| compound | system | functional | remark | quadrupole coupling C_Q of ¹⁷O [MHz] |
|---|---|---|---|---|
| amorphous In-Zn oxide (In:Zn = 1:1) | O atom (bonded to 4 In; 2.58 Å from the defect) at an O vacancy (charge 0; the missing O was bonded to 3 In and 1 Zn; nearest metals Zn at 1.9 Å, In at 2.1 Å, In at 2.2 Å, In at 2.7 Å and Zn at 3.3 Å) | HSE06 on r2SCAN geometries | such values missed their lab check; a learned potential made the glass; the structure isn't a minimum in HSE06; it may ionize in a larger cell | 3.34 |